First-principles data

SmAuSb$_{2}$ (space group P4/nmm) by r²SCAN+rVV10 (remark: 4f moments left out) -> magnetic moment 0.00 Bohr magnetons per atom
Ac$_{3}$Cu$_{2}$Ge$_{4}$ (space group C2/m), (40-1)-oriented surface by r2SCAN -> E$_{vac}$ − E$_{F}$ 3.30 eV
ordered LiI$_{0.5}$Cl$_{0.5}$ (space group Fd-3m) by r²SCAN+rVV10 -> computed energy band gap 4.11 eV
YAgS$_{2}$ (space group Fd-3m) by r2SCAN -> density ρ 5.00 g/cm^3, signed distance to the hull of all other phases (positive above) 46 meV per atom